{"formula": "Fe-Al-Sn compound Fe₃Al₃Sn₂", "sg": "P1̄", "xc": "r²SCAN", "total magnetic moment per atom [μB/atom]": 0.00}
{"formula": "NaYTe2", "sg": "R-3m", "xc": "r2SCAN+rVV10", "total magnetic moment per atom [μB/atom]": 0.00}
{"formula": "Pb₆GeO₈", "sg": "F4̄3m", "xc": "r²SCAN", "total magnetic moment per atom [μB/atom]": 0.00}
{"formula": "HfTa2N", "sg": "P4/nmm", "xc": "GGA-PBEsol", "total magnetic moment per atom [μB/atom]": 0.00}
{"formula": "Ti3Co4Cu", "sg": "R-3m", "xc": "r²SCAN", "total magnetic moment per atom [μB/atom]": 0.00}
{"formula": "MgCdSn₂P₄ (magnesium cadmium tin phosphide)", "sg": "I4̄", "xc": "HSE06+D3", "total magnetic moment per atom [μB/atom]": 0.00}
{"formula": "Mn-Os compound MnOs", "sg": "Pmma", "xc": "r²SCAN", "total magnetic moment per atom [μB/atom]": 0.00}
{"formula": "Dy-Fe-Al compound Dy₂Fe₁₂Al₅", "sg": "R3m", "xc": "r²SCAN", "remark": "4f moments left out", "total magnetic moment per atom [μB/atom]": 1.53}
{"formula": "SrGe2P2", "sg": "P42mc", "xc": "r2SCAN+rVV10", "total magnetic moment per atom [μB/atom]": 0.00}
{"formula": "orthorhombic Y₂W₃O₁₂", "xc": "r2SCAN+U", "total magnetic moment per atom [μB/atom]": 0.00}
{"formula": "Li₁₆Fe₈AlB₇O₃₂", "sg": "C2", "xc": "HSE", "total magnetic moment per atom [μB/atom]": 0.00}
{"formula": "La-Au compound La₃Au₄", "sg": "R3̄", "xc": "r²SCAN", "total magnetic moment per atom [μB/atom]": 0.00}
{"formula": "Y₈ScAl₇O₂₄ (yttrium scandium aluminum oxide)", "sg": "P1̄", "xc": "r2SCAN0", "total magnetic moment per atom [μB/atom]": 0.00}
{"formula": "Sm₂GeO₂(BO₃)₂", "sg": "C2/c", "xc": "r²SCAN", "remark": "4f moments left out", "total magnetic moment per atom [μB/atom]": 0.00}
{"formula": "Sc₃BiO (scandium bismuth oxide)", "sg": "Pm3̄m", "xc": "r2SCAN+rVV10", "remark": "the magnetic order is undecided", "total magnetic moment per atom [μB/atom]": 0.41}
{"formula": "Tb₂PtAl₄Si₂ (terbium platinum aluminum silicide)", "sg": "I4/mmm", "xc": "r²SCAN", "remark": "4f moments left out", "total magnetic moment per atom [μB/atom]": 0.00}
{"formula": "Y₈P₃S₄", "sg": "C2/m", "xc": "r²SCAN", "total magnetic moment per atom [μB/atom]": 0.00}
{"formula": "Sr-Al compound Sr₂Al₃", "sg": "Fdd2", "xc": "r²SCAN", "total magnetic moment per atom [μB/atom]": 0.00}
{"formula": "AlSiTe", "sg": "R3̄m", "xc": "HSE06+D3", "total magnetic moment per atom [μB/atom]": 0.00}
{"formula": "LiCN", "sg": "Pnma", "xc": "r²SCAN", "total magnetic moment per atom [μB/atom]": 0.00}
{"formula": "CeNp3O8", "sg": "Cmmm", "xc": "r²SCAN", "total magnetic moment per atom [μB/atom]": 0.75}
{"formula": "Y-Fe-Al compound Y₃Fe₅Al₁₉", "sg": "Cmcm", "xc": "r²SCAN", "total magnetic moment per atom [μB/atom]": 0.00}
{"formula": "K3V5O14", "sg": "P31m", "xc": "r²SCAN", "total magnetic moment per atom [μB/atom]": 0.00}
{"formula": "Ca-Ni-Zn-Al compound CaNi₃ZnAl", "sg": "P2/m", "xc": "r²SCAN", "total magnetic moment per atom [μB/atom]": 0.00}
{"formula": "CaAg₂SnSe₄ (calcium silver tin selenide)", "sg": "I4̄", "xc": "r²SCAN", "total magnetic moment per atom [μB/atom]": 0.00}
{"formula": "Sr-Cu-Ga compound SrCu₂Ga", "sg": "R3̄m", "xc": "r2SCAN+rVV10", "total magnetic moment per atom [μB/atom]": 0.00}
{"formula": "Zr8ON2", "sg": "C2/m", "xc": "r²SCAN", "total magnetic moment per atom [μB/atom]": 0.00}
{"formula": "brookite TiO₂", "sg": "Pbca", "xc": "r2SCAN+rVV10", "total magnetic moment per atom [μB/atom]": 0.00}
{"formula": "MoPdSi (molybdenum palladium silicide)", "sg": "Pnma", "xc": "r²SCAN", "total magnetic moment per atom [μB/atom]": 0.00}
{"formula": "Sr₃MgSi₂O₈", "sg": "C2/c", "xc": "r2SCAN+rVV10", "total magnetic moment per atom [μB/atom]": 0.00}
{"formula": "Li₂PrGe₂ (lithium praseodymium germanide)", "sg": "I4/mmm", "xc": "r²SCAN", "remark": "4f moments left out", "total magnetic moment per atom [μB/atom]": 0.00}
{"formula": "Y3BiTe2", "sg": "Immm", "xc": "r2SCAN+rVV10", "total magnetic moment per atom [μB/atom]": 0.00}